crystal  case  functional  remark  quadrupole coupling C_Q of ²H [MHz]  field-gradient asymmetry η
amorphous InGaZnO₄ (a-InGaZnO₄)  H atom (neighbours Ga at 1.59 Å (which has 3 O), In at 2.39 Å (5 O); nearest O at 2.30 and 2.60 Å) at an O vacancy holding one H (charge -1; as H on metal; the missing O was bonded to 1 In, 2 Ga and 1 Zn; nearest metals Ga at 1.8 Å, Ga at 2.1 Å, In at 2.3 Å, Zn at 2.4 Å and In at 3.7 Å)  DFT (r2SCAN)  such values missed their lab check, which had only other elements; a learned potential made the glass; metals trap two of the electrons, and in HSE06 such forms are almost never as stable as charge +1  0.069  0.06
non-crystalline In-Zn oxide of metal composition In:Zn = 1:1  H atom (neighbours In at 1.95 Å (which has 4 O), In at 1.96 Å (5 O); nearest O at 2.40 and 2.50 Å) at interstitial H (charge -1; as H on metal; nearest metals In at 2.0 Å, In at 2.0 Å, Zn at 2.8 Å, In at 2.9 Å and In at 3.8 Å)  LAK on r2SCAN geometries  such values missed their lab check, which had only other elements; a learned potential made the glass; usually not the lowest form at this charge; the sign means little, as η is near 1  -0.031  0.94
amorphous phase of In-Ga-Zn-O with 2:1:1 cation stoichiometry  H atom (neighbours Zn at 1.85 Å (which has 4 O), In at 2.07 Å (5 O), In at 2.24 Å (5 O); nearest O at 2.85 and 2.85 Å) at an O vacancy holding two H (charge +2; as one H on metal and a hydroxyl; the missing O was bonded to 2 In and 2 Zn; nearest metals Zn at 1.9 Å, In at 2.2 Å, In at 2.2 Å, Zn at 2.6 Å and Zn at 3.5 Å)  DFT (r2SCAN)  such values missed their lab check, which had only other elements; a learned potential made the glass  0.028  0.80
amorphous phase of In-Ga-Zn-O with 4:2:3 cation stoichiometry  H atom (neighbours Ga at 1.56 Å (which has 3 O); nearest O at 2.92 and 2.95 Å) at an O vacancy holding one H (charge +1; as H on metal; the missing O was bonded to 1 In, 1 Ga and 1 Zn; nearest metals Ga at 1.9 Å, Zn at 2.3 Å, In at 2.6 Å, Zn at 3.0 Å and In at 3.5 Å)  DFT (r2SCAN)  such values missed their lab check, which had only other elements; a learned potential made the glass  0.075  0.09